Simulation summary

formula; case; method; remark; zinc 2p3/2 ionisation energy referred to the adsorbate-free surface's vacuum level after calibration against a single measured line [eV]
pristine am-InGaZnO₄ surface; "surface Zn atom (bonded to 3 O, and to N of the adsorbate; 1.6 Å below the adsorbate-free surface's top heavy atom) beside reacted SiH3(NMe2) (split into C2H8NSi (on O and Zn) and H (on Ga)), adsorption density 0.86 nm⁻²"; PBEsol ΔSCF on r2SCAN+rVV10 geometries; "its lab check passed, but had no case like this; one small patch, and a learned potential made the glass; its calibration, in a metal, may not carry over; other products may be lower"; 1027.15